InZrSc2 [Pmmm, no. 47]
functional: PBEsol
polycrystalline longitudinal sound velocity: 4.752 km/s
transverse elastic wave velocity in the polycrystal: 2.647 km/s
Debye temperature from elastic constants: 312.6 K

Hg2Na2TeSe [C2/m, no. 12]
functional: PBEsol
polycrystalline longitudinal sound velocity: 1.785 km/s
transverse elastic wave velocity in the polycrystal: 0.928 km/s
Debye temperature from elastic constants: 100.3 K

PbSr3S4 [Pm-3m, no. 221]
functional: PBEsol
polycrystalline longitudinal sound velocity: 4.580 km/s
transverse elastic wave velocity in the polycrystal: 2.630 km/s
Debye temperature from elastic constants: 292.1 K

TlCu4Mg [F-43m, no. 216]
functional: PET-OMat-S (machine-learned potential)
polycrystalline longitudinal sound velocity: 3.720 km/s
transverse elastic wave velocity in the polycrystal: 1.836 km/s
Debye temperature from elastic constants: 248.5 K

TaZrMg [Cmme, no. 67]
functional: r2SCAN
polycrystalline longitudinal sound velocity: 4.052 km/s
transverse elastic wave velocity in the polycrystal: 2.068 km/s
Debye temperature from elastic constants: 250.5 K

Cs2Au2ZnHgTe4 [C222]
functional: PBEsol
polycrystalline longitudinal sound velocity: 1.843 km/s
transverse elastic wave velocity in the polycrystal: 0.827 km/s
Debye temperature from elastic constants: 84.94 K

InAlBP3 [Cm]
functional: PBEsol
polycrystalline longitudinal sound velocity: 6.712 km/s
transverse elastic wave velocity in the polycrystal: 3.819 km/s
Debye temperature from elastic constants: 478.8 K

MgYPt2 [Fm-3m]
functional: PET-OMAD-S (machine-learned potential)
polycrystalline longitudinal sound velocity: 3.534 km/s
transverse elastic wave velocity in the polycrystal: 1.344 km/s
Debye temperature from elastic constants: 172.4 K

Ni2MoV5 [P-4m2, no. 115]
functional: PBEsol
polycrystalline longitudinal sound velocity: 6.836 km/s
transverse elastic wave velocity in the polycrystal: 3.625 km/s
Debye temperature from elastic constants: 518.6 K

Ga6Ru2Ca3Li [R3m, no. 160]
functional: PBEsol
polycrystalline longitudinal sound velocity: 5.069 km/s
transverse elastic wave velocity in the polycrystal: 2.889 km/s
Debye temperature from elastic constants: 365.6 K

Ru5CoWTa [Immm, no. 71]
functional: PBEsol
polycrystalline longitudinal sound velocity: 6.102 km/s
transverse elastic wave velocity in the polycrystal: 3.329 km/s
Debye temperature from elastic constants: 462.0 K

Al2Sc6O [Fm-3m, no. 225]
functional: SevenNet-0 (machine-learned potential)
polycrystalline longitudinal sound velocity: 6.658 km/s
transverse elastic wave velocity in the polycrystal: 3.304 km/s
Debye temperature from elastic constants: 416.5 K

Al2In [C2/m]
functional: PBEsol
polycrystalline longitudinal sound velocity: 3.969 km/s
transverse elastic wave velocity in the polycrystal: 1.603 km/s
Debye temperature from elastic constants: 200.3 K

W3Ta5N8 [C2/m, no. 12]
functional: HSE06
polycrystalline longitudinal sound velocity: 6.316 km/s
transverse elastic wave velocity in the polycrystal: 3.404 km/s
Debye temperature from elastic constants: 519.2 K

ZnCu2Mg3 [Cmmm, no. 65]
functional: PBEsol
polycrystalline longitudinal sound velocity: 4.944 km/s
transverse elastic wave velocity in the polycrystal: 2.672 km/s
Debye temperature from elastic constants: 354.6 K

B4N2AsP [Pm, no. 6]
functional: PBEsol
polycrystalline longitudinal sound velocity: 10.44 km/s
transverse elastic wave velocity in the polycrystal: 6.518 km/s
Debye temperature from elastic constants: 1029 K

Ru2Rh4In5Ga [I4mm]
functional: PBEsol
polycrystalline longitudinal sound velocity: 5.072 km/s
transverse elastic wave velocity in the polycrystal: 2.617 km/s
Debye temperature from elastic constants: 348.2 K

AlAuHf [F-43m, no. 216]
functional: PET-OMat-S (machine-learned potential)
polycrystalline longitudinal sound velocity: 4.243 km/s
transverse elastic wave velocity in the polycrystal: 2.145 km/s
Debye temperature from elastic constants: 261.0 K

Sr2Br3Cl [P-4m2, no. 115]
functional: r2SCAN
polycrystalline longitudinal sound velocity: 3.492 km/s
transverse elastic wave velocity in the polycrystal: 1.672 km/s
Debye temperature from elastic constants: 175.3 K

PbSr6O8 [Fm-3m, no. 225]
functional: MACE-MPA-0 (machine-learned potential)
polycrystalline longitudinal sound velocity: 5.162 km/s
transverse elastic wave velocity in the polycrystal: 3.007 km/s
Debye temperature from elastic constants: 377.9 K

WNbSi [Fmmm, no. 69]
functional: PBEsol
polycrystalline longitudinal sound velocity: 6.007 km/s
transverse elastic wave velocity in the polycrystal: 3.257 km/s
Debye temperature from elastic constants: 438.1 K

Al4In2AsPSb4 [Cm, no. 8]
functional: PBEsol
polycrystalline longitudinal sound velocity: 4.439 km/s
transverse elastic wave velocity in the polycrystal: 2.423 km/s
Debye temperature from elastic constants: 264.2 K

Ce3CrN [Pm-3m]
functional: r2SCAN
remark: doubtful
polycrystalline longitudinal sound velocity: 3.185 km/s
transverse elastic wave velocity in the polycrystal: 2.069 km/s
Debye temperature from elastic constants: 233.4 K

VNiPt2 [P4/mmm]
functional: PBEsol
polycrystalline longitudinal sound velocity: 5.214 km/s
transverse elastic wave velocity in the polycrystal: 2.811 km/s
Debye temperature from elastic constants: 394.0 K

NiAuFe [I4mm, no. 107]
functional: PBEsol
polycrystalline longitudinal sound velocity: 4.526 km/s
transverse elastic wave velocity in the polycrystal: 2.161 km/s
Debye temperature from elastic constants: 307.6 K

In3AlSi2S2 [C2, no. 5]
functional: PBEsol
polycrystalline longitudinal sound velocity: 4.693 km/s
transverse elastic wave velocity in the polycrystal: 2.458 km/s
Debye temperature from elastic constants: 278.7 K

K2TaRuO6 [Fm-3m]
functional: MACE-MPA-0 (machine-learned potential)
polycrystalline longitudinal sound velocity: 6.844 km/s
transverse elastic wave velocity in the polycrystal: 3.781 km/s
Debye temperature from elastic constants: 538.1 K

Sn2GeSi [Cm, no. 8]
functional: PBEsol
polycrystalline longitudinal sound velocity: 3.962 km/s
transverse elastic wave velocity in the polycrystal: 2.109 km/s
Debye temperature from elastic constants: 250.7 K

Al4Sb3As [P2_1, no. 4]
functional: PET-OMAD-S+D3(BJ) (machine-learned potential)
polycrystalline longitudinal sound velocity: 4.408 km/s
transverse elastic wave velocity in the polycrystal: 2.336 km/s
Debye temperature from elastic constants: 269.6 K

InAu2Ba2 [Immm, no. 71]
functional: PBEsol
polycrystalline longitudinal sound velocity: 2.731 km/s
transverse elastic wave velocity in the polycrystal: 1.365 km/s
Debye temperature from elastic constants: 147.9 K

CaCuZn [Imma]
functional: PBEsol
polycrystalline longitudinal sound velocity: 4.435 km/s
transverse elastic wave velocity in the polycrystal: 2.377 km/s
Debye temperature from elastic constants: 302.4 K

CaSrNBr [P2/m, no. 10]
functional: LDA
polycrystalline longitudinal sound velocity: 5.029 km/s
transverse elastic wave velocity in the polycrystal: 2.904 km/s
Debye temperature from elastic constants: 347.5 K